When an O atom (bonded to 3 In and 1 Zn; 3.88 Å from the defect) at interstitial H (charge +1; as a hydroxyl; nearest metals Zn at 2.3 Å, In at 2.6 Å, Ga at 2.6 Å, Zn at 2.7 Å and In at 3.0 Å) in a-InGaZnO4 (cooling rate 270 K/ps) is calculated with LAK on r2SCAN geometries (remark: such values missed their lab check; a learned potential made the glass), the quadrupole coupling C_Q of ¹⁷O is 3.01 MHz.